Computed values

Calculations on gaseous MoCp2Me2⁻ (doublet, anion of: bis(cyclopentadienyl)dimethylmolybdenum) with ωB97X-D3(BJ) yield a shortest centre–ligand Mo–C bond distance of 2.184 angstrom, a max. central atom-ligand distance d(Mo-C) of 2.826 angstrom, a C-Mo-C bond angle of 78 deg, a θ_min(C–Mo–Cp) of 110 deg, a greatest angle between the Mo–C and Mo–Cp vectors of 111 deg and a Cnt–Mo–Cnt angle (Cnt = cyclopentadienyl centroid) of 126 deg.
With ωB97X-D3(BJ), we obtain for gaseous MoCp2(NH2)⁺ (singlet, cation of: amidobis(cyclopentadienyl)molybdenum) a shortest centre–ligand Mo–C bond distance of 2.266 angstrom, a max. central atom-ligand distance d(Mo-C) of 2.329 angstrom, a d(Mo–N) of 1.931 angstrom, a Cnt–Mo–Cnt angle (Cnt = cyclopentadienyl centroid) of 141 deg and a Cp–Mo–N bond angle of 109 deg.
With PBE0-D3(BJ), we obtain for gaseous Mo(CO)5(CNMe) (CNMe: methyl isocyanide) a shortest Mo-C bond in the coordination sphere of the central atom of 2.025 angstrom, a longest Mo–C distance from central atom to ligand of 2.111 angstrom, a partial charge on the central Mo from IAO population analysis of 0.23 e and a net atomic charge of the central molybdenum atom by Bader partitioning of 1.34 e.
Calculations on gaseous Mo(PhEt) (name: (ethylbenzene)molybdenum) with ωB97X-D3(BJ) yield a shortest centre–ligand Mo–C bond distance of 2.153 angstrom and a max. central atom-ligand distance d(Mo-C) of 2.159 angstrom.
Calculations on gaseous MoCp2Cl⁺ (singlet, cation of: chlorobis(cyclopentadienyl)molybdenum) with ωB97X-D3(BJ) (remark: a ground state's spin is unsure) yield a shortest centre–ligand Mo–C bond distance of 2.262 angstrom, a max. central atom-ligand distance d(Mo-C) of 2.335 angstrom, a d(Mo–Cl) of 2.273 angstrom, a Cl–Mo–Cp(centroid) angle of 110 deg and a Cnt–Mo–Cnt angle (Cnt = cyclopentadienyl centroid) of 139 deg.
With ωB97X-D3(BJ), we obtain for gaseous Mo(EtCp)H2 (name: (ethylcyclopentadienyl)dihydridomolybdenum) a shortest centre–ligand Mo–C bond distance of 2.283 angstrom, a max. central atom-ligand distance d(Mo-C) of 2.388 angstrom, a centre-to-ligand Mo–H distance of 1.750 angstrom, a smallest EtCp-Mo-H angle of 127 degrees, a largest EtCp-Mo-H angle of 128 degrees and a H-Mo-H bond angle of 94 deg.
With ωB97X-D3(BJ), we obtain for gaseous Mo(CO)4(OH2)⁻ (doublet, anion of: aquatetracarbonylmolybdenum) a shortest centre–ligand Mo–C bond distance of 1.917 angstrom, a max. central atom-ligand distance d(Mo-C) of 2.024 angstrom, a centre-to-ligand Mo–O distance of 2.465 angstrom, a θ_min(C–Mo–C) of 86 deg, a maximum C-Mo-C angle of 165 deg and a smallest carbon–molybdenum–oxygen angle of 91 deg.
Calculations on gaseous Mo(CO)4(NMe3)⁺ (doublet, rearranged, cation of: tetracarbonyl(trimethylamine)molybdenum) with ωB97X-D3(BJ) yield a d_min(Mo–C) of 2.030 angstrom and a d(Mo–N) of 2.219 angstrom.
With ωB97X-D3(BJ), we obtain for gaseous MoCp2H⁻ (singlet, anion of: bis(cyclopentadienyl)hydridomolybdenum) a shortest centre–ligand Mo–C bond distance of 2.222 angstrom, a max. central atom-ligand distance d(Mo-C) of 2.293 angstrom, a centre-to-ligand Mo–H distance of 1.722 angstrom, a Cnt–Mo–Cnt angle (Cnt = cyclopentadienyl centroid) of 155 deg, a θ_min(Cp–Mo–H) of 102 deg and a max ∠(Cp–Mo–H) of 103 deg.
With ωB97X-D3(BJ), we obtain for gaseous Mo(CO)5(N2) (name: pentacarbonyl(dinitrogen)molybdenum) a shortest centre–ligand Mo–C bond distance of 1.997 angstrom, a max. central atom-ligand distance d(Mo-C) of 2.058 angstrom, a centre-to-ligand Mo–N distance of 2.172 angstrom, a θ_min(C–Mo–C) of 89 deg, a maximum C-Mo-C angle of 178 deg and a smallest carbon–molybdenum–nitrogen angle of 91 deg.
With ωB97X-D3(BJ), we obtain for gaseous Mo(CO)5(OH2) (name: aquapentacarbonylmolybdenum) a shortest centre–ligand Mo–C bond distance of 1.959 angstrom, a max. central atom-ligand distance d(Mo-C) of 2.063 angstrom, a centre-to-ligand Mo–O distance of 2.362 angstrom, a θ_min(C–Mo–C) of 88 deg, a maximum C-Mo-C angle of 178 deg and a smallest carbon–molybdenum–oxygen angle of 90 deg.
Calculations on gaseous MoCp2H2 with PBE0-D3(BJ) yield a shortest Mo-C bond in the coordination sphere of the central atom of 2.227 angstrom, a longest Mo–C distance from central atom to ligand of 2.317 angstrom, a Mo-L bond length (L bound through H) of 1.675 angstrom, a partial charge on the central Mo from IAO population analysis of 0.64 e and a net atomic charge of the central molybdenum atom by Bader partitioning of 1.28 e.
With ωB97X-D3(BJ), we obtain for gaseous Mo(C6H6)(CO)3⁺ (doublet, cation of: (benzene)tricarbonylmolybdenum) a shortest centre–ligand Mo–C bond distance of 2.027 angstrom, a max. central atom-ligand distance d(Mo-C) of 2.397 angstrom, a θ_min(C–Mo–C) of 83 deg, a maximum C-Mo-C angle of 96 deg, a smallest C-Mo-C6H6 angle of 121 degrees and a largest C-Mo-C6H6 angle of 129 degrees.
With ωB97X-D3(BJ), we obtain for gaseous Mo(C4H6)⁺ (quartet, cation of: (butadiene)molybdenum) a shortest centre–ligand Mo–C bond distance of 2.151 angstrom and a max. central atom-ligand distance d(Mo-C) of 2.223 angstrom.
Calculations on gaseous Mo(C2H4)(CO)2⁻ (doublet, anion of: dicarbonyl(ethylene)molybdenum) with ωB97X-D3(BJ) yield a shortest centre–ligand Mo–C bond distance of 1.865 angstrom, a max. central atom-ligand distance d(Mo-C) of 2.184 angstrom, a C-Mo-C bond angle of 81 deg, a smallest C-Mo-C2H4 angle of 105 degrees and a largest C-Mo-C2H4 angle of 111 degrees.
With ωB97X-D3(BJ), we obtain for gaseous MoCpCl⁻ (doublet, anion of: chloro(cyclopentadienyl)molybdenum) a shortest centre–ligand Mo–C bond distance of 2.165 angstrom, a max. central atom-ligand distance d(Mo-C) of 2.309 angstrom, a d(Mo–Cl) of 2.351 angstrom and a Cl–Mo–Cp(centroid) angle of 176 deg.
With ωB97X-D3(BJ), we obtain for gaseous Mo(CO)4(OH2)⁺ (doublet, cation of: aquatetracarbonylmolybdenum) a shortest centre–ligand Mo–C bond distance of 2.004 angstrom, a max. central atom-ligand distance d(Mo-C) of 2.074 angstrom, a centre-to-ligand Mo–O distance of 2.197 angstrom, a θ_min(C–Mo–C) of 86 deg, a maximum C-Mo-C angle of 179 deg and a smallest carbon–molybdenum–oxygen angle of 91 deg.
Calculations on gaseous Mo(iPrCp)2H (name: hydridobis(isopropylcyclopentadienyl)molybdenum) with ωB97X-D3(BJ) yield a shortest centre–ligand Mo–C bond distance of 2.221 angstrom, a max. central atom-ligand distance d(Mo-C) of 2.361 angstrom, a centre-to-ligand Mo–H distance of 1.674 angstrom, a H-Mo-iPrCp angle of 100 degrees and an iPrCp-Mo-iPrCp angle of 160 degrees.
Calculations on gaseous Mo(PhEt)(CO)2⁻ (doublet, anion of: dicarbonyl(ethylbenzene)molybdenum) with ωB97X-D3(BJ) yield a shortest centre–ligand Mo–C bond distance of 1.963 angstrom, a max. central atom-ligand distance d(Mo-C) of 2.301 angstrom, a C-Mo-C bond angle of 85 deg, a smallest C-Mo-PhEt angle of 132 degrees and a largest C-Mo-PhEt angle of 133 degrees.
With ωB97X-D3(BJ), we obtain for gaseous Mo(MeCp)(CO)(NO)⁺ (doublet, cation of: carbonyl(methylcyclopentadienyl)(nitrosyl)molybdenum) a shortest centre–ligand Mo–C bond distance of 2.102 angstrom, a max. central atom-ligand distance d(Mo-C) of 2.448 angstrom, a d(Mo–N) of 1.794 angstrom, a C-Mo-MeCp angle of 117 degrees, a bond angle ∠(C–Mo–N) of 90 deg and a MeCp-Mo-N angle of 122 degrees.